Computed values

1. monoclinic HfO2, H interstitial complexed with Hf-site Ti, net spin 1 μB at charge -2 and 2 μB at charge -3: r2SCAN (remark: the pair isn't bound at some charges; one charge would lose its carrier to a band; from an extrapolated curve; such values missed their lab check) lattice relaxation energy in charge state -3, starting from the relaxed structure of charge state -2 0.71 eV, HR factor, q = -3, starting at the q = -2 geometry 14